Calculated properties

Task: estimate the r2SCAN result for an O atom (bonded to 4 Ga at 1.83 to 2.03 Å) in amorphous form of Ga$_{2}$O$_{3}$ (defect-free quenched configuration #6) (remark: such values missed their lab check; a learned potential made the glass).
Answer: ¹⁷O quadrupole coupling C_Q (eQV_zz/h) -2.03 MHz and asymmetry η$_{Q}$ of the quadrupole coupling tensor 0.88

Q: What does ωB97M-V/SMD//B3LYP-D4 with 12 explicit outer waters plus a DLPNO-CCSD(T) correction found without them give for the conversion of [Pt(OH)$_{4}$(H$_{2}$O)$_{2}$] to [Pt(C$_{2}$H$_{3}$O$_{2}$)(OH)$_{3}$(H$_{2}$O)$_{2}$] in water with uptake of C$_{2}$H$_{4}$O$_{2}$ and release of H$_{2}$O (ligand, in any protonation state: acetate) (remark: not checked against measurements, and ωB97M-V/SMD's mean absolute error on binding constants is 2.5 log units)?
A: The common logarithm of the reaction equilibrium constant at 25 °C is 5.1.